Relaxed structures from a DFT study of the aqueous cleavage of the Si-Si bond of SiH2(SiH3)-SiH3 (a cluster model of silicon) by F⁻; 2 further explicit waters

They can include metastable forms and fragments. Learned potentials proposed many of the starting structures.

The reactants' complex (1 F, 12 H, 2 O and 3 Si atoms, charge -1, singlet), relaxed in B3LYP-D4 in a continuum of water:
18
pbc="F F F"
Si 0.75 1.447 -1.655
Si -1.009 -0.071 -1.374
Si -0.338 -1.984 -0.203
F 0.219 0.627 1.066
O -1.962 0.968 2.357
O 2.531 -0.108 1.873
H 0.902 1.806 -3.098
H 0.522 2.725 -0.932
H 2.052 0.868 -1.234
H -1.528 -0.479 -2.717
H -2.158 0.581 -0.689
H -0.968 -2.078 1.139
H -0.729 -3.221 -0.944
H 1.139 -2.038 -0.049
H -2.662 0.877 1.695
H -1.111 0.83 1.842
H 1.621 0.168 1.546
H 2.73 -0.916 1.378

The products' complex (1 F, 12 H, 2 O and 3 Si atoms, charge -1, singlet), relaxed in B3LYP-D4 in a continuum of water:
18
pbc="F F F"
Si 0.261 1.91 0.803
Si -1.595 0.544 0.31
Si 1.291 -1.193 -1.919
F -1.242 -0.181 2.044
O 0.592 -2.062 2.368
O -2.038 1.244 -1.261
H -0.012 2.79 1.979
H 0.681 2.82 -0.305
H 1.466 1.107 1.165
H -2.941 0.863 0.856
H -1.322 -0.834 -0.197
H 0.157 -1.977 -2.463
H 0.944 0.249 -1.913
H 2.488 -1.401 -2.772
H 1.095 -2.081 1.54
H 1.595 -1.639 -0.538
H -0.085 -1.353 2.228
H -1.336 1.194 -1.926

An intermediate (1 F, 12 H, 2 O and 3 Si atoms, charge -1, singlet), relaxed in B3LYP-D4 in a continuum of water:
18
pbc="F F F"
Si 2.071 -0.262 -0.648
Si 0.054 0.293 -1.702
Si -1.927 -0.664 -0.891
F -0.167 1.831 -0.562
O -0.303 1.57 2.036
O 0.05 -1.126 2.481
H 2.062 -1.706 -0.27
H 2.435 0.503 0.58
H 3.216 -0.098 -1.596
H 0.234 -0.933 -2.667
H 0.021 1.278 -2.824
H -2.591 0.01 0.262
H -2.95 -0.739 -1.978
H -1.671 -2.074 -0.476
H -0.276 1.689 1.049
H -1.199 1.831 2.297
H -0.066 -0.157 2.329
H 1.006 -1.246 2.581

An intermediate (1 F, 12 H, 2 O and 3 Si atoms, charge -1, singlet), relaxed in B3LYP-D4 in a continuum of water:
18
pbc="F F F"
Si 0.555 -1.901 -0.275
Si 0.082 -0.317 -1.934
Si -2.077 0.438 1.577
F -1.174 -1.013 -2.793
O 0.809 2.085 1.332
O 1.987 0.732 -0.7
H 0.652 -1.298 1.077
H 1.858 -2.554 -0.585
H -0.481 -2.969 -0.246
H -0.512 0.975 -1.54
H 1.111 -0.189 -2.991
H -3.53 0.922 1.572
H -2.212 -0.54 0.409
H -2.247 -0.602 2.687
H -0.094 1.646 1.454
H 1.263 1.943 2.178
H 1.602 1.256 0.053
H 2.407 1.388 -1.277
